Relaxed structures from a DFT study of Mo on In's site next to Zn on In's site in In2O3 (Ia-3)

They can include metastable forms and reference structures, such as a clean host or a free molecule. Learned potentials proposed many of the starting structures, and made any amorphous part.

A periodic cell (In62MoO96Zn, charge +2), relaxed in HSE06:
160
Lattice="-10.1395 0 10.1395 -10.1395 0 -10.1395 0 -10.1395 -10.1395" pbc="T T T"
In -10.476 -10.118 -17.718
O -8.951 -9.009 -16.781
O -11.717 -8.932 -16.348
In -10.128 -7.586 -15.537
In -7.617 -9.797 -15.22
O -13.645 -8.938 -14.089
O -9.046 -8.58 -14.011
O -11.262 -6.629 -14.011
O -6.297 -9.031 -13.677
In -12.671 -7.6 -12.663
In -7.606 -7.617 -12.688
In -10.472 -5.072 -12.675
O -11.324 -9.02 -11.698
O -8.94 -6.193 -11.702
O -6.165 -6.65 -11.359
O -14.088 -8.574 -11.335
O -11.702 -6.237 -11.25
O -11.275 -3.465 -11.341
O -8.549 -8.945 -11.241
O -3.694 -8.491 -11.09
In -10.137 -7.609 -10.475
Mo -2.57 -9.826 -10.168
In -12.673 -9.801 -10.136
In -7.609 -5.416 -10.148
In -12.68 -4.702 -10.142
In -15.209 -7.605 -9.803
In -5.086 -7.547 -9.815
In -10.107 -2.558 -9.818
O -11.8 -1.02 -9.095
O -16.798 -8.942 -9.045
O -6.515 -8.943 -9.023
O -1.184 -8.603 -9.004
O -3.503 -6.308 -9
O -13.645 -6.24 -9.025
O -8.574 -3.884 -9.025
O -14.092 -3.471 -8.954
O -11.26 -8.572 -8.937
O -9.012 -6.643 -8.939
O -3.677 -9.276 -8.744
O -14.025 -9.021 -8.578
O -16.404 -6.183 -8.583
O -6.262 -6.177 -8.578
O -11.331 -3.871 -8.581
O -9.012 -1.127 -8.591
In -17.728 -7.594 -7.596
In -12.682 -7.603 -7.607
In -7.592 -7.601 -7.596
In -2.488 -7.564 -7.592
In -14.873 -5.073 -7.601
In -9.798 -5.065 -7.603
In -4.73 -5.064 -7.588
In -12.697 -2.532 -7.587
In -7.611 -2.538 -7.599
O -8.931 -9.022 -6.632
O -11.337 -6.169 -6.641
O -1.181 -6.173 -6.628
O -6.27 -3.957 -6.632
O -16.406 -3.949 -6.641
O -14.019 -1.091 -6.645
O -16.322 -8.578 -6.282
O -6.153 -8.588 -6.284
O -3.946 -6.662 -6.275
O -14.096 -6.64 -6.257
O -9.035 -3.501 -6.271
O -11.269 -1.552 -6.299
O -11.715 -8.935 -6.171
O -18.709 -6.26 -6.182
O -8.577 -6.269 -6.18
O -13.651 -3.868 -6.189
O -3.504 -3.882 -6.176
O -6.644 -1.198 -6.19
In -10.145 -7.607 -5.416
In -15.216 -2.538 -5.408
In -5.068 -2.535 -5.411
In -7.604 -9.798 -5.071
In -12.68 -5.413 -5.08
In -2.536 -5.413 -5.062
In -17.74 -4.729 -5.07
In -7.609 -4.727 -5.07
In -12.679 -0.333 -5.06
In -15.225 -7.621 -4.722
In -5.069 -7.607 -4.718
In -10.142 -2.537 -4.731
O -16.779 -6.265 -3.954
O -6.639 -6.271 -3.96
O -11.704 -3.888 -3.962
O -1.549 -3.872 -3.965
O -8.577 -1.197 -3.96
O -13.688 -8.967 -3.855
O -9.059 -8.593 -3.853
O -11.273 -6.671 -3.857
O -16.32 -3.506 -3.876
O -6.179 -3.505 -3.88
O -14.092 -1.565 -3.882
O -3.945 -1.571 -3.836
O -6.282 -9.026 -3.503
O -14.031 -6.171 -3.513
O -3.875 -6.168 -3.494
O -19.082 -3.953 -3.5
O -8.94 -3.957 -3.508
O -11.334 -1.123 -3.516
Zn -4.941 -0.122 -2.844
In -12.746 -7.572 -2.555
In -7.584 -2.521 -2.553
In -2.525 -2.549 -2.59
In -7.619 -7.602 -2.541
In -15.558 -5.06 -2.542
In -10.475 -5.077 -2.548
In -5.419 -5.065 -2.542
In -17.723 -2.547 -2.539
In -12.675 -2.546 -2.535
In -14.866 -0.001 -2.53
In -9.795 -0.004 -2.533
O -8.95 -6.191 -1.555
O -14.004 -3.974 -1.555
O -3.886 -3.86 -1.569
O -16.408 -1.108 -1.561
O -6.139 -1.122 -1.584
O -11.488 -9.302 -1.312
O -6.195 -6.641 -1.202
O -11.245 -3.532 -1.196
O -19.142 -1.582 -1.196
O -8.984 -1.564 -1.202
O -8.684 -8.953 -1.116
O -11.696 -6.333 -1.123
O -16.767 -3.882 -1.111
O -6.648 -3.888 -1.127
O -13.642 -1.204 -1.115
O -3.332 -1.056 -0.869
In -10.124 -7.567 -0.297
In -5.129 -2.563 -0.336
In -15.205 -2.539 -0.333
In -7.604 -5.413 0.004
In -12.666 -4.739 0.004
In -17.752 -0.342 0
In -7.559 -0.336 -0.03
In -10.13 -2.528 0.333
O -8.574 -3.873 1.111
O -11.701 -1.201 1.119
O -9.032 -6.633 1.221
O -14.091 -3.524 1.201
O -16.347 -1.569 1.195
O -6.2 -1.569 1.19
O -11.337 -3.962 1.562
O -8.932 -1.094 1.551
In -9.789 -5.051 2.544
In -12.67 -2.533 2.545
In -7.623 -2.533 2.536
In -15.556 -0.003 2.531
In -10.482 0 2.538
In -5.433 -0.043 2.543
O -14.02 -1.112 3.527
O -9.023 -3.5 3.875
O -11.264 -1.551 3.897
O -6.642 -1.203 3.957
In -12.692 -0.313 5.099
In -10.131 -2.533 5.404
O -8.563 -1.208 6.178
O -11.333 -1.087 6.667
In -9.759 -0.054 7.597

A periodic cell (In62MoO96Zn, charge +1, net moment 1 μB), relaxed in HSE06:
160
Lattice="-10.1395 0 10.1395 -10.1395 0 -10.1395 0 -10.1395 -10.1395" pbc="T T T"
O -8.965 -9.017 -16.795
O -11.715 -8.944 -16.352
In -10.14 -7.599 -15.553
In -7.623 -9.793 -15.227
O -13.642 -8.939 -14.092
O -9.048 -8.576 -14.018
O -11.262 -6.633 -14.018
O -6.304 -9.031 -13.678
In -12.671 -7.602 -12.667
In -7.603 -7.616 -12.686
In -10.474 -5.072 -12.676
O -11.325 -9.02 -11.698
O -8.941 -6.193 -11.705
O -14.09 -8.573 -11.334
O -6.166 -6.652 -11.346
O -11.705 -6.246 -11.254
O -11.269 -3.481 -11.343
O -8.555 -8.947 -11.249
O -3.725 -8.485 -11.135
In -10.136 -7.607 -10.478
Mo -2.607 -9.765 -10.205
In -12.673 -9.796 -10.135
In -7.61 -5.411 -10.145
In -12.676 -4.708 -10.14
In -15.21 -7.605 -9.799
In -5.083 -7.567 -9.79
In -10.149 -2.517 -9.798
O -16.784 -8.944 -9.04
O -6.571 -8.942 -9.018
O -1.228 -8.635 -9.042
O -3.505 -6.28 -8.998
O -13.649 -6.249 -9.028
O -8.583 -3.875 -9.029
O -14.101 -3.486 -8.956
O -11.731 -1.103 -9.048
O -11.257 -8.57 -8.937
O -9.017 -6.64 -8.942
O -3.756 -9.157 -8.685
O -14.019 -9.022 -8.573
O -16.413 -6.183 -8.582
O -6.266 -6.176 -8.572
O -11.339 -3.915 -8.58
O -8.96 -1.116 -8.575
In -17.743 -7.603 -7.608
In -12.68 -7.601 -7.603
In -7.6 -7.602 -7.597
In -2.529 -7.599 -7.599
In -14.871 -5.07 -7.603
In -9.801 -5.062 -7.608
In -4.727 -5.061 -7.593
In -12.686 -2.51 -7.616
In -7.607 -2.538 -7.605
In -10.496 -0.006 -7.605
O -8.937 -9.024 -6.63
O -11.336 -6.175 -6.64
O -1.194 -6.192 -6.645
O -16.406 -3.951 -6.64
O -6.265 -3.954 -6.631
O -14.022 -1.098 -6.637
O -16.33 -8.573 -6.283
O -6.163 -8.583 -6.277
O -3.955 -6.654 -6.266
O -14.099 -6.637 -6.26
O -9.029 -3.503 -6.267
O -11.265 -1.564 -6.269
O -11.714 -8.938 -6.17
O -18.714 -6.262 -6.188
O -8.576 -6.267 -6.183
O -13.645 -3.865 -6.198
O -3.502 -3.879 -6.177
O -6.639 -1.197 -6.185
In -10.141 -7.605 -5.416
In -15.211 -2.537 -5.412
In -5.065 -2.534 -5.406
In -7.607 -9.801 -5.067
In -12.68 -5.408 -5.078
In -2.534 -5.418 -5.069
In -17.741 -4.729 -5.071
In -7.609 -4.726 -5.07
In -12.674 -0.341 -5.062
In -15.22 -7.622 -4.721
In -5.072 -7.606 -4.718
In -10.14 -2.537 -4.725
O -16.776 -6.263 -3.953
O -6.639 -6.268 -3.958
O -11.705 -3.882 -3.954
O -1.551 -3.877 -3.968
O -8.572 -1.195 -3.956
O -13.7 -8.973 -3.888
O -9.052 -8.589 -3.856
O -11.259 -6.653 -3.87
O -16.32 -3.505 -3.876
O -6.18 -3.506 -3.879
O -14.091 -1.565 -3.877
O -3.947 -1.578 -3.826
O -6.274 -9.026 -3.504
O -14.018 -6.184 -3.508
O -3.875 -6.169 -3.492
O -19.081 -3.955 -3.502
O -8.938 -3.952 -3.502
O -11.331 -1.117 -3.502
Zn -4.934 -0.108 -2.845
In -12.694 -7.607 -2.569
In -2.518 -2.547 -2.575
In -7.614 -7.606 -2.538
In -15.549 -5.069 -2.539
In -10.478 -5.068 -2.539
In -5.417 -5.064 -2.538
In -17.735 -2.542 -2.534
In -12.673 -2.539 -2.532
In -7.577 -2.518 -2.548
In -14.865 -0.001 -2.531
In -9.791 -0.001 -2.534
O -8.947 -6.192 -1.564
O -14.005 -3.964 -1.558
O -3.885 -3.865 -1.57
O -16.405 -1.114 -1.563
O -6.129 -1.117 -1.583
O -11.444 -9.142 -1.444
O -6.188 -6.637 -1.201
O -11.243 -3.506 -1.192
O -19.155 -1.574 -1.191
O -8.976 -1.562 -1.197
O -8.631 -8.948 -1.113
O -11.693 -6.285 -1.126
O -16.767 -3.883 -1.114
O -6.646 -3.885 -1.122
O -13.642 -1.197 -1.113
O -3.279 -1.086 -0.833
In -10.147 -7.593 -0.335
In -5.114 -2.555 -0.335
In -15.204 -2.538 -0.338
In -7.613 -5.42 -0.001
In -12.664 -4.733 0.004
In -17.746 -0.346 0.002
In -7.56 -0.336 -0.026
In -10.127 -2.526 0.339
O -8.573 -3.88 1.114
O -11.701 -1.195 1.12
O -9.053 -6.652 1.204
O -14.087 -3.511 1.2
O -16.327 -1.568 1.197
O -6.194 -1.564 1.191
O -11.333 -3.953 1.567
O -8.936 -1.1 1.555
In -9.796 -5.063 2.538
In -12.669 -2.53 2.545
In -7.617 -2.532 2.537
In -15.555 -0.002 2.535
In -10.483 0.001 2.54
In -5.416 -0.02 2.535
O -14.018 -1.113 3.531
O -9.026 -3.503 3.874
O -11.261 -1.552 3.894
O -6.64 -1.198 3.954
In -12.692 -0.32 5.101
In -10.13 -2.531 5.408
O -8.573 -1.2 6.189
O -11.335 -1.102 6.657
In -9.791 -0.027 7.621

A periodic cell (In62MoO96Zn, charge +2), relaxed in DD-r2SCAN (23.2% exact exchange):
160
Lattice="-10.079 0 10.079 -10.079 0 -10.079 0 -10.079 -10.079" pbc="T T T"
In -10.412 -10.06 -17.611
O -8.896 -8.958 -16.681
O -11.648 -8.879 -16.251
In -10.069 -7.541 -15.444
In -7.569 -9.738 -15.126
O -13.563 -8.882 -14.009
O -8.995 -8.528 -13.926
O -11.193 -6.59 -13.926
O -6.258 -8.979 -13.589
In -12.596 -7.555 -12.588
In -7.561 -7.571 -12.612
In -10.411 -5.04 -12.599
O -11.26 -8.969 -11.629
O -8.885 -6.152 -11.633
O -14.009 -8.522 -11.269
O -6.124 -6.61 -11.293
O -11.207 -3.445 -11.275
O -8.5 -8.888 -11.17
O -11.633 -6.203 -11.18
O -3.697 -8.466 -11.041
In -10.077 -7.563 -10.412
Mo -2.557 -9.766 -10.113
In -12.599 -9.743 -10.075
In -7.565 -5.382 -10.088
In -12.606 -4.676 -10.081
In -5.059 -7.506 -9.755
In -10.05 -2.542 -9.76
In -15.12 -7.559 -9.744
O -16.699 -8.886 -8.992
O -6.482 -8.889 -8.97
O -1.181 -8.561 -8.957
O -3.483 -6.277 -8.953
O -13.565 -6.205 -8.973
O -8.523 -3.858 -8.975
O -11.734 -1.024 -9.044
O -11.19 -8.521 -8.881
O -8.963 -6.602 -8.884
O -14.011 -3.45 -8.898
O -3.66 -9.215 -8.689
O -13.94 -8.97 -8.526
O -16.31 -6.142 -8.53
O -6.228 -6.138 -8.527
O -11.265 -3.853 -8.529
O -8.957 -1.117 -8.54
In -12.608 -7.558 -7.56
In -7.549 -7.555 -7.551
In -14.786 -5.042 -7.555
In -9.742 -5.035 -7.559
In -7.566 -2.522 -7.554
In -17.623 -7.548 -7.549
In -2.48 -7.523 -7.546
In -4.704 -5.034 -7.543
In -12.621 -2.518 -7.541
O -8.877 -8.971 -6.592
O -11.273 -6.129 -6.602
O -1.179 -6.137 -6.591
O -16.311 -3.927 -6.602
O -6.235 -3.935 -6.592
O -13.932 -1.081 -6.605
O -11.198 -1.544 -6.263
O -16.222 -8.526 -6.244
O -6.114 -8.535 -6.248
O -14.017 -6.601 -6.22
O -3.927 -6.622 -6.24
O -8.985 -3.479 -6.235
O -6.606 -1.192 -6.15
O -11.647 -8.88 -6.13
O -18.599 -6.223 -6.142
O -8.526 -6.233 -6.141
O -3.484 -3.856 -6.137
O -13.571 -3.843 -6.148
In -10.085 -7.561 -5.384
In -15.126 -2.521 -5.374
In -5.038 -2.517 -5.375
In -7.559 -9.739 -5.04
In -12.606 -5.381 -5.048
In -2.522 -5.38 -5.032
In -17.635 -4.699 -5.039
In -7.564 -4.698 -5.039
In -12.602 -0.331 -5.029
In -15.133 -7.577 -4.691
In -5.04 -7.56 -4.689
In -10.081 -2.521 -4.703
O -16.679 -6.228 -3.933
O -6.601 -6.235 -3.938
O -11.635 -3.862 -3.94
O -1.542 -3.846 -3.943
O -16.221 -3.483 -3.851
O -6.14 -3.484 -3.853
O -14.011 -1.555 -3.855
O -8.525 -1.191 -3.938
O -13.604 -8.913 -3.834
O -9.008 -8.539 -3.828
O -11.201 -6.63 -3.832
O -3.927 -1.56 -3.809
O -6.246 -8.974 -3.481
O -13.944 -6.135 -3.489
O -3.851 -6.128 -3.473
O -18.967 -3.93 -3.478
O -8.885 -3.934 -3.485
O -11.268 -1.113 -3.493
Zn -4.9 -0.11 -2.81
In -2.514 -2.531 -2.571
In -7.574 -7.556 -2.524
In -12.663 -7.533 -2.542
In -15.465 -5.03 -2.528
In -10.412 -5.046 -2.533
In -5.387 -5.034 -2.525
In -17.619 -2.53 -2.523
In -12.6 -2.53 -2.519
In -7.536 -2.503 -2.537
In -14.779 0 -2.515
In -9.737 -0.004 -2.516
O -3.862 -3.843 -1.559
O -16.313 -1.098 -1.552
O -6.102 -1.108 -1.572
O -8.896 -6.15 -1.545
O -13.919 -3.953 -1.547
O -11.419 -9.234 -1.319
O -6.156 -6.601 -1.195
O -11.176 -3.512 -1.19
O -19.034 -1.571 -1.191
O -8.933 -1.555 -1.196
O -8.629 -8.897 -1.107
O -11.633 -6.301 -1.113
O -16.668 -3.856 -1.102
O -6.609 -3.86 -1.116
O -13.561 -1.199 -1.105
O -3.308 -1.063 -0.877
In -10.064 -7.522 -0.299
In -15.116 -2.524 -0.331
In -5.094 -2.544 -0.334
In -7.56 -5.378 0.004
In -12.592 -4.713 0.003
In -17.647 -0.339 0
In -7.514 -0.333 -0.028
In -10.07 -2.513 0.331
O -8.525 -3.848 1.103
O -11.632 -1.197 1.11
O -8.986 -6.597 1.217
O -14.011 -3.505 1.195
O -16.248 -1.559 1.19
O -6.158 -1.559 1.187
O -8.877 -1.084 1.542
O -11.273 -3.942 1.553
In -9.733 -5.02 2.53
In -12.596 -2.518 2.529
In -7.577 -2.517 2.521
In -15.464 -0.003 2.516
In -10.42 0 2.523
In -5.399 -0.04 2.529
O -13.935 -1.103 3.505
O -8.973 -3.477 3.851
O -11.195 -1.542 3.871
O -6.602 -1.196 3.937
In -12.619 -0.313 5.069
In -10.072 -2.517 5.372
O -8.512 -1.201 6.139
O -11.268 -1.077 6.626
In -9.704 -0.05 7.551

A periodic cell (In62MoO96Zn, charge +1, net moment 1 μB), relaxed in DD-r2SCAN (23.2% exact exchange):
160
Lattice="-10.079 0 10.079 -10.079 0 -10.079 0 -10.079 -10.079" pbc="T T T"
O -8.91 -8.966 -16.694
O -11.647 -8.889 -16.253
In -10.08 -7.555 -15.459
In -7.576 -9.735 -15.133
O -13.56 -8.884 -14.011
O -8.996 -8.525 -13.932
O -11.192 -6.594 -13.932
O -6.265 -8.979 -13.59
In -12.596 -7.557 -12.592
In -7.558 -7.57 -12.61
In -10.413 -5.041 -12.599
O -11.261 -8.97 -11.629
O -8.886 -6.153 -11.636
O -14.01 -8.522 -11.268
O -6.127 -6.612 -11.281
O -11.2 -3.462 -11.277
O -8.506 -8.891 -11.178
O -11.636 -6.213 -11.184
O -3.726 -8.458 -11.089
In -10.077 -7.562 -10.415
In -12.598 -9.739 -10.074
Mo -2.594 -9.719 -10.147
In -7.565 -5.378 -10.084
In -12.602 -4.683 -10.08
In -15.121 -7.56 -9.74
In -5.054 -7.527 -9.736
In -10.088 -2.506 -9.741
O -16.686 -8.888 -8.988
O -6.535 -8.887 -8.966
O -1.221 -8.588 -8.987
O -13.568 -6.215 -8.976
O -3.485 -6.249 -8.952
O -8.531 -3.85 -8.978
O -11.665 -1.105 -8.999
O -11.188 -8.519 -8.881
O -8.967 -6.601 -8.887
O -14.02 -3.466 -8.899
O -3.737 -9.105 -8.634
O -13.935 -8.972 -8.521
O -16.319 -6.143 -8.529
O -6.231 -6.138 -8.522
O -11.274 -3.896 -8.527
O -8.907 -1.108 -8.525
In -17.638 -7.558 -7.561
In -12.606 -7.557 -7.557
In -7.556 -7.557 -7.552
In -2.516 -7.555 -7.554
In -14.784 -5.04 -7.558
In -9.743 -5.033 -7.563
In -12.611 -2.499 -7.568
In -7.562 -2.523 -7.558
In -10.433 -0.006 -7.559
In -4.701 -5.032 -7.548
O -8.883 -8.973 -6.59
O -1.191 -6.153 -6.606
O -11.272 -6.136 -6.6
O -16.312 -3.93 -6.601
O -6.231 -3.933 -6.591
O -13.935 -1.089 -6.598
O -16.231 -8.522 -6.245
O -6.124 -8.531 -6.241
O -14.019 -6.599 -6.224
O -3.935 -6.615 -6.232
O -13.564 -3.841 -6.156
O -8.979 -3.482 -6.231
O -11.195 -1.556 -6.235
O -11.645 -8.884 -6.13
O -18.604 -6.227 -6.148
O -8.525 -6.232 -6.143
O -3.482 -3.854 -6.137
O -6.6 -1.192 -6.144
In -10.081 -7.56 -5.383
In -15.121 -2.521 -5.379
In -5.035 -2.517 -5.37
In -7.562 -9.743 -5.036
In -12.606 -5.376 -5.047
In -2.52 -5.385 -5.039
In -17.636 -4.701 -5.04
In -7.564 -4.698 -5.039
In -12.598 -0.339 -5.032
In -15.13 -7.577 -4.692
In -5.042 -7.56 -4.69
In -10.079 -2.522 -4.697
O -13.616 -8.917 -3.869
O -16.677 -6.227 -3.933
O -6.6 -6.233 -3.935
O -11.636 -3.857 -3.934
O -1.545 -3.851 -3.945
O -16.221 -3.483 -3.851
O -6.14 -3.486 -3.852
O -14.01 -1.556 -3.851
O -8.52 -1.189 -3.935
O -9.001 -8.536 -3.831
O -11.189 -6.614 -3.844
O -3.929 -1.565 -3.798
O -6.239 -8.975 -3.482
O -13.933 -6.145 -3.486
O -3.85 -6.131 -3.472
O -18.966 -3.934 -3.481
O -8.882 -3.93 -3.479
O -11.266 -1.109 -3.481
Zn -4.891 -0.094 -2.807
In -12.62 -7.563 -2.553
In -2.507 -2.528 -2.556
In -7.569 -7.561 -2.522
In -15.457 -5.038 -2.525
In -10.415 -5.038 -2.525
In -5.384 -5.034 -2.521
In -17.63 -2.527 -2.519
In -12.598 -2.524 -2.517
In -7.529 -2.5 -2.533
In -14.777 -0.002 -2.516
In -9.734 -0.001 -2.517
O -8.894 -6.153 -1.553
O -3.86 -3.851 -1.559
O -16.31 -1.104 -1.554
O -6.095 -1.103 -1.571
O -13.921 -3.944 -1.549
O -11.376 -9.089 -1.44
O -6.15 -6.598 -1.194
O -11.175 -3.487 -1.187
O -19.045 -1.565 -1.186
O -8.926 -1.554 -1.192
O -8.58 -8.894 -1.103
O -11.629 -6.254 -1.116
O -16.668 -3.857 -1.105
O -6.607 -3.857 -1.111
O -13.561 -1.193 -1.104
O -3.267 -1.102 -0.84
In -10.087 -7.548 -0.333
In -15.114 -2.523 -0.335
In -5.079 -2.536 -0.334
In -7.568 -5.386 -0.001
In -12.591 -4.707 0.003
In -17.641 -0.343 0.002
In -7.515 -0.334 -0.026
In -10.067 -2.511 0.336
O -8.524 -3.855 1.105
O -11.632 -1.191 1.111
O -9.005 -6.614 1.2
O -14.007 -3.492 1.195
O -16.228 -1.56 1.191
O -6.152 -1.556 1.188
O -8.88 -1.091 1.546
O -11.269 -3.934 1.557
In -9.74 -5.033 2.524
In -12.595 -2.516 2.529
In -7.572 -2.516 2.521
In -15.462 -0.003 2.52
In -10.421 0 2.526
In -5.384 -0.019 2.521
O -13.933 -1.104 3.508
O -8.976 -3.481 3.849
O -11.193 -1.545 3.868
O -6.601 -1.192 3.934
In -12.618 -0.32 5.071
In -10.072 -2.516 5.376
O -8.521 -1.195 6.149
O -11.269 -1.093 6.617
In -9.733 -0.026 7.573

A periodic cell (In62MoO96Zn, charge +2), relaxed in r2SCAN:
160
Lattice="-10.1569 0 10.1569 -10.1569 0 -10.1569 0 -10.1569 -10.1569" pbc="T T T"
In -10.495 -10.136 -17.75
O -8.966 -9.025 -16.811
O -11.74 -8.948 -16.378
In -10.147 -7.599 -15.564
In -7.628 -9.812 -15.244
O -13.667 -8.953 -14.115
O -9.062 -8.593 -14.035
O -11.281 -6.642 -14.035
O -6.304 -9.051 -13.691
In -12.694 -7.613 -12.685
In -7.619 -7.63 -12.709
In -10.493 -5.079 -12.696
O -11.345 -9.038 -11.72
O -8.956 -6.202 -11.725
O -14.116 -8.587 -11.354
O -6.175 -6.662 -11.378
O -11.296 -3.47 -11.36
O -8.565 -8.958 -11.258
O -11.725 -6.25 -11.268
O -3.717 -8.518 -11.118
In -10.156 -7.621 -10.493
In -12.696 -9.817 -10.153
Mo -2.579 -9.841 -10.192
In -7.624 -5.424 -10.167
In -12.703 -4.712 -10.159
In -15.237 -7.617 -9.818
In -5.098 -7.562 -9.828
In -10.13 -2.56 -9.834
O -16.829 -8.956 -9.06
O -11.823 -1.034 -9.112
O -6.533 -8.958 -9.038
O -1.19 -8.622 -9.026
O -9.03 -6.655 -8.954
O -13.669 -6.252 -9.04
O -3.509 -6.321 -9.02
O -8.589 -3.888 -9.043
O -14.117 -3.475 -8.968
O -11.278 -8.585 -8.95
O -3.693 -9.29 -8.749
O -14.049 -9.038 -8.59
O -16.434 -6.191 -8.595
O -6.275 -6.185 -8.591
O -11.351 -3.884 -8.593
O -9.027 -1.126 -8.604
In -17.76 -7.607 -7.608
In -12.706 -7.616 -7.618
In -7.608 -7.614 -7.609
In -2.5 -7.583 -7.606
In -14.899 -5.08 -7.613
In -9.816 -5.074 -7.617
In -4.74 -5.072 -7.6
In -12.717 -2.536 -7.601
In -7.626 -2.542 -7.612
O -11.358 -6.179 -6.653
O -16.436 -3.956 -6.654
O -14.041 -1.092 -6.656
O -8.948 -9.039 -6.644
O -1.187 -6.185 -6.643
O -6.283 -3.964 -6.644
O -16.349 -8.591 -6.29
O -6.164 -8.601 -6.294
O -14.124 -6.654 -6.266
O -3.956 -6.675 -6.286
O -9.053 -3.505 -6.282
O -11.286 -1.556 -6.309
O -11.74 -8.95 -6.178
O -18.741 -6.27 -6.191
O -8.59 -6.28 -6.19
O -13.673 -3.875 -6.198
O -3.51 -3.887 -6.186
O -6.658 -1.2 -6.2
In -10.162 -7.62 -5.427
In -15.243 -2.542 -5.417
In -5.078 -2.537 -5.419
In -7.618 -9.815 -5.078
In -12.703 -5.424 -5.086
In -2.541 -5.422 -5.07
In -17.772 -4.735 -5.078
In -7.623 -4.734 -5.078
In -12.7 -0.334 -5.068
In -15.25 -7.636 -4.725
In -5.079 -7.619 -4.725
In -10.159 -2.541 -4.739
O -16.809 -6.276 -3.961
O -6.653 -6.282 -3.966
O -11.726 -3.894 -3.97
O -1.557 -3.876 -3.971
O -8.589 -1.198 -3.967
O -13.715 -8.992 -3.851
O -9.076 -8.605 -3.859
O -11.289 -6.683 -3.864
O -16.348 -3.51 -3.882
O -6.189 -3.51 -3.885
O -14.118 -1.569 -3.887
O -3.96 -1.572 -3.841
O -6.293 -9.042 -3.507
O -14.052 -6.186 -3.514
O -3.882 -6.178 -3.499
O -19.115 -3.96 -3.505
O -8.954 -3.962 -3.511
O -11.353 -1.123 -3.518
Zn -4.942 -0.119 -2.842
In -12.757 -7.595 -2.561
In -10.493 -5.084 -2.553
In -7.593 -2.522 -2.557
In -2.535 -2.547 -2.587
In -7.633 -7.615 -2.544
In -15.584 -5.07 -2.547
In -5.429 -5.074 -2.544
In -17.756 -2.55 -2.543
In -12.697 -2.55 -2.539
In -14.892 -0.001 -2.535
In -9.811 -0.004 -2.536
O -8.967 -6.199 -1.558
O -14.028 -3.982 -1.56
O -3.893 -3.875 -1.573
O -16.438 -1.109 -1.565
O -6.143 -1.112 -1.591
O -11.502 -9.305 -1.336
O -6.206 -6.652 -1.203
O -11.264 -3.537 -1.198
O -19.18 -1.584 -1.198
O -8.998 -1.568 -1.204
O -8.693 -8.966 -1.116
O -11.722 -6.344 -1.125
O -16.798 -3.888 -1.113
O -6.66 -3.888 -1.126
O -13.665 -1.207 -1.115
O -3.34 -1.075 -0.897
In -10.143 -7.581 -0.302
In -5.128 -2.56 -0.34
In -15.233 -2.543 -0.334
In -7.618 -5.419 0.004
In -12.689 -4.748 0.003
In -17.783 -0.342 0
In -7.571 -0.336 -0.03
In -10.147 -2.532 0.334
O -8.589 -3.879 1.113
O -11.723 -1.204 1.12
O -9.052 -6.647 1.224
O -14.118 -3.53 1.203
O -16.376 -1.573 1.198
O -6.206 -1.571 1.193
O -11.358 -3.97 1.566
O -8.946 -1.093 1.555
In -9.808 -5.06 2.549
In -12.693 -2.538 2.549
In -7.635 -2.536 2.539
In -15.585 -0.003 2.535
In -10.501 -0.001 2.543
In -5.441 -0.04 2.548
O -14.044 -1.113 3.531
O -9.041 -3.503 3.882
O -11.284 -1.555 3.903
O -6.654 -1.204 3.965
In -12.717 -0.316 5.108
In -10.151 -2.538 5.415
O -8.578 -1.21 6.189
O -11.355 -1.088 6.677
In -9.781 -0.049 7.611
